{"compound": "triclinic Ta5NbC2N", "space_group": "#1", "method": "GGA-PBE", "mean bond length at the C site for 6-fold coordination [Å]": 2.184}
{"compound": "Nb6O3Si2C", "space_group": "C2", "method": "GGA-PBEsol", "mean bond length at the C site for 6-fold coordination [Å]": 2.290, "mean bond length at the Si site for 6-fold coordination [Å]": 2.500}
{"compound": "orthorhombic Hf3Nb5C5N3", "space_group": "#38", "method": "r²SCAN", "mean bond length at the C site for 6-fold coordination [Å]": 2.246}
{"compound": "orthorhombic Hf2Ti2NbC3N2", "space_group": "#44", "method": "r²SCAN", "mean bond length at the C site for 6-fold coordination [Å]": 2.224}